DFT (LDA) predicts that a neutral yttrium-on-scandium antisite defect in Sc$_{2}$Y$_{2}$BBr$_{5}$ (space group C2/m) (30-atom simulation cell, with respect to the elemental phases) (remark: doubtful: it includes the strain energy of another functional's geometry) has a defect formation energy of -0.22 eV.

MACE-MPA-0 (machine-learned potential) gives the (11$\bar{2}$0) surface plane of rhombohedral CeBaO$_{3}$ (6.2 Å thick film) an E$_{surf}$ of 0.66 J/m2.